amorphous In-Ga oxide (In:Ga = 1:5), O atom (bonded to 3 Ga; 3.24 Å from the defect) at an O vacancy holding one H (charge -1; as H on metal; the missing O was bonded to 1 In and 2 Ga; nearest metals Ga at 1.7 Å, In at 1.8 Å, Ga at 2.2 Å, Ga at 3.2 Å and Ga at 3.3 Å) by DFT-r2SCAN (remark: such values missed their lab check; a learned potential made the glass; metals trap two of the electrons, and in HSE06 such forms are almost never as stable as charge +1) => C_Q(¹⁷O) 4.81 MHz, asymmetry η_Q of the quadrupole coupling tensor 0.53
amorphous 2:3:1 indium-gallium-zinc oxide, O atom (bonded to 2 In and 2 Zn; 3.61 Å from the defect) at interstitial H (charge -1; as a hydroxyl; nearest metals Ga at 2.3 Å, Ga at 2.4 Å, In at 2.7 Å, In at 2.8 Å and In at 3.0 Å) by DFT-r2SCAN (remark: such values missed their lab check; a learned potential made the glass; metals trap two of the electrons, and in HSE06 such forms are almost never as stable as charge +1; includes a lasting rearrangement of the glass) => C_Q(¹⁷O) -2.48 MHz, asymmetry η_Q of the quadrupole coupling tensor 0.81